Simulation summary

Crystal	Space group	Case	Method	Remark	Formation energy [eV]
ordered Hg0.5Zn0.5Se	P3m1	neutral vacancy on the Se sublattice (site 6 of 8), 48-atom cell, chemical potentials of the pure elements	rev-vdW-DF2	doubtful: it includes the strain energy of another functional's geometry	1.56
ordered TiTa0.5Nb0.5C2	Pmmm	neutral vacancy on the Ti sublattice, 32-atom cell, chemical potentials of the pure elements	PET-OMAD-S (machine-learned potential)	-	6.64
Al6NiRu3	Amm2	neutral vacancy on the Ru sublattice (next to 9 Al, 1 Ni and 4 Ru), 30-atom cell, chemical potentials of the pure elements	LDA	doubtful: it includes the strain energy of another functional's geometry	2.08
InSr2	P31m	neutral In self-interstitial, Sr-rich limit, 27-atom supercell	PET-OMAD-S (machine-learned potential)	-	0.29
TaZr2HfN4	P3m1	neutral vacancy on the Ta sublattice, 32-atom cell, chemical potentials of the pure elements	GGA-PBEsol	-	2.98
Ag2Au7	P-31m	neutral vacancy on the Au sublattice (next to 2 Ag and 10 Au), Au-rich limit, 27-atom supercell	r²SCAN	-	0.58
Zr2CN	P3m1	neutral vacancy on the C sublattice (site 3 of 3), 36-atom cell, chemical potentials of the pure elements	GGA-PBEsol	-	1.25
Zn5MnHf6	Immm	neutral vacancy on the Hf sublattice (next to 6 Hf, 1 Mn and 7 Zn), 24-atom cell, chemical potentials of the pure elements	PET-OMat-S (machine-learned potential)	-	1.78
ordered In0.5Ga0.5S0.5Te0.5	Pm	neutral vacancy on the S sublattice (next to 1 Ga and 2 In), 32-atom cell, chemical potentials of the pure elements	LDA	doubtful: it includes the strain energy of another functional's geometry	2.54
UNa2F6	P321	neutral U-on-Na antisite, 27-atom cell, chemical potentials of the pure elements	GGA-PBEsol	doubtful	1.29
Cu4Pt7	P-1	neutral vacancy on the Pt sublattice (site 2 of 4), Cu-rich limit, 33-atom supercell	SevenNet-0 (machine-learned potential)	-	0.87
FeMn7	Fm-3m	neutral vacancy on the Mn sublattice (next to 2 Fe and 10 Mn), Fe-rich limit, 32-atom supercell	MACE-MPA-0 (machine-learned potential)	-	1.88